Compound & System & Theory & Remark & Result \\
\hline
the Σ3 (771)/(113)[1-10] asymmetric tilt grain boundary in fcc Rh & - & RPBE & not checked against measurements & work of separation, W_sep 3.61 J/m^2 \\
the Σ83 (735)[11-2] symmetric tilt grain boundary in fcc Cu & - & PBEsol & not checked against measurements & work of separation, W_sep 2.82 J/m^2 \\
[1-10] asymmetric tilt boundary Σ9 (111)/(-1-15) in fcc-Ag & - & r²SCAN & not checked against measurements; may depend on the cell's size & work of separation, W_sep 1.60 J/m^2 \\
the Σ55 (9-52)[11-2] symmetric tilt grain boundary in bcc W & - & RPBE & not checked against measurements & work of separation, W_sep 4.35 J/m^2 \\
Σ53 (720)[001] symmetric tilt grain boundary in diamond-cubic Si & - & PBEsol & not checked against measurements & work of separation, W_sep 2.51 J/m^2 \\
(11-23)/(11-23) symmetric tilt interface with common [1-100] axis between two grains of hcp Os & - & PBEsol & not checked against measurements; the work of separation may be too high; may not be converged & work of separation, W_sep 6.40 J/m^2 \\
the fcc Al(111) / 8 N atoms per nm² / fcc Al(111) junction & listed from the bottom up, close-packed rows parallel, the two leads aligned & PBEsol & the same calculation in r2SCAN missed its lab check; an idealized interface; the parted faces rebuild & work of separation for the easiest cleavage plane 1.78 J/m^2 \\
the Σ21 (541)[-111] symmetric tilt grain boundary in bcc Mo & - & r²SCAN & not checked against measurements & work of separation, W_sep 4.47 J/m^2 \\
(32-52) twin boundary in Mg-type Hf & - & RPBE & not checked against measurements; a lower structure may exist; the work of separation may be too high; may not be converged; may depend on the cell's size; the boundary is a wide layer & work of separation, W_sep 2.82 J/m^2 \\
the Al-terminated θ-CuAl2(110) / 11.5 Cl atoms per nm² / Al2-terminated θ-CuAl2(110) junction & listed from the bottom up, close-packed rows parallel & RPBE & the same calculation in r2SCAN missed its lab check; an idealized interface; a small or negative work is unsure; a lower structure may exist & work of separation for the easiest cleavage plane -0.01 J/m^2 \\
the Σ3 (111)[1-10] symmetric tilt grain boundary in fcc Ir & - & r²SCAN & not checked against measurements & work of separation, W_sep 4.87 J/m^2 \\
the Σ17 (530)[001] symmetric tilt grain boundary in rock-salt MgO & - & PBEsol & not checked against measurements; a lower structure may exist & work of separation, W_sep 1.32 J/m^2 \\
Σ83 (735)[11-2] symmetric tilt grain boundary in rock-salt TaC & - & PBEsol & not checked against measurements & work of separation, W_sep 4.43 J/m^2 \\
(-112) twin boundary in monoclinic ZrO2 & - & PBEsol & not checked against measurements; a lower structure may exist; may depend on the cell's size & work of separation, W_sep 1.46 J/m^2 \\
F at 7 atoms per nm² sandwiched between hcp Ru(0001) leads & stack given from the bottom upwards, close-packed rows aligned & PBEsol & the same calculation in r2SCAN missed its lab check; an idealized interface & work of separation for the easiest cleavage plane 2.96 J/m^2 \\
(21-32) twin boundary in Mg-type Zr & - & PBEsol & not checked against measurements & work of separation, W_sep 3.18 J/m^2 \\
(210) twin boundary in monoclinic HfO2 & - & HSE06 & not checked against measurements; a lower structure may exist & work of separation, W_sep 1.95 J/m^2 \\
the (20-23)[1-210] symmetric tilt grain boundary in AlB2-type TiB2 & - & PBEsol & not checked against measurements; the cut leaves faces that lie above the crystal's plain ones & work of separation, W_sep 5.45 J/m^2 \\
(214) twin boundary in MoSi2 with the C11b structure & - & RPBE & not checked against measurements & work of separation, W_sep 2.64 J/m^2 \\
[001] symmetric tilt GB Σ13(320) of fcc-Au & - & PBEsol & not checked against measurements & work of separation, W_sep 2.10 J/m^2 \\
Σ21 (4-21)[11-2] symmetric tilt grain boundary in CsCl-type RhAl & - & RPBE & not checked against measurements & work of separation, W_sep 2.46 J/m^2 \\
Σ31 (7-32)[11-2] symmetric tilt grain boundary in CsCl-type NiAl & - & r²SCAN & not checked against measurements; a lower structure may exist; the cut leaves faces that lie above the crystal's plain ones & work of separation, W_sep 3.60 J/m^2 \\
two CsCl-type RuAl(110) electrodes joined by 7.9 N atoms per nm² & stack given from the bottom upwards, close-packed rows aligned & r²SCAN & this method missed its lab check; an idealized interface; it has moments that may be an artifact; a lower structure may exist & work of separation for the easiest cleavage plane 3.06 J/m^2 \\
(122) twin boundary in MnP-type NiSi & - & PBEsol & not checked against measurements; the work of separation may be too high; may not be converged; the cut leaves faces that lie above the crystal's plain ones & work of separation, W_sep 3.20 J/m^2 \\